Calculated properties

SiO2(101) surface (α-cristobalite) bearing 4.9 OH/nm² as single silanols, reaction O-Hf(C5H5)(NMe2)2* + H2O → O-Hf(C5H5)(NMe2)(OH)* + HNMe2 (co-reactant's ligand exchange; following O-H* + HfCp(NMe2)3 → O-Hf(C5H5)(NMe2)2* + HNMe2; the grafted Hf is bonded to one O of the surface), 1.63 nm² simulation cell by r²SCAN+rVV10 (remark: not checked against measurements) -> precursor-state adsorption energy before reaction (negative = bound) -0.79 eV, net reaction energy including product desorption, from separated reactants to separated products -0.64 eV, reaction energy excluding product desorption (separated reactants to adsorbed products) -1.03 eV, desorption energy E_des (gaseous product) 0.39 eV
InGaZnO4 (indium gallium zinc oxide) (P2/m), N-H pair (N_O–H_i), ordered cation sublattice, most stable configuration taken separately for each charge state by HSE (remark: not checked against measurements) -> defect relaxation volume for q = 0 4.8 Å3, dE_f/dε for biaxial strain in the (001) plane, tension positive, q = 0 5 meV/%, ∂E_form/∂ε for [100] uniaxial loading with free lateral relaxation, tensile strain positive, charge 0 3 meV/%
*CH2C(C)CH2O → *CH2C(C)CHO + *H over Ru(10-15) by harmonic transition-state theory on r²SCAN+rVV10//rev-vdW-DF2 (remark: the same calculation in rev-vdW-DF2 missed its lab check on barriers) -> log10 of the forward rate constant in s⁻¹ at 200 °C 6.9, log10 of the forward rate constant in s⁻¹ at 300 °C 7.9, log10 of the forward rate constant in s⁻¹ at 400 °C 8.7, log10 of the site-normalized backward rate constant in s⁻¹ at unit coverages, 300 °C 3.4